Computed values

The etch step (*Si)(*SiH)2SiF + HF(g) → (*Si)(*SiH)SiF2 + *SiH2 (HF breaking the Si-Si chain bond) on H-Si(110) surface with each top Si atom singly terminated (A_cell = 1.25 nm²) was studied in r2SCAN+rVV10, where its length of the new Si-F bond in the product equals 1.62 Å and its length of the new Si-H bond in the product equals 1.50 Å.
The etch step (*O)3Si(OH) + HF(g) + HF(g) → (*O)2SiF(OH) + *OH + HF(g) (HF breaking the Si-O back bond, with a second HF as the proton's relay) on amorphous SiO2 with 4.1 OH per nm² (at a site where one Si atom starts bonded to O at 1.59, O at 1.61, O at 1.64, O at 1.65 Å, 1.45 nm² cell) was studied in r2SCAN+rVV10 (remark: one patch of a glass that a learned potential made; one site of one small amorphous model; the surface is metastable, as it has a lower form), where its length of the new Si-F bond in the product equals 1.59 Å and its length of the new O-H bond in the product equals 0.96 Å.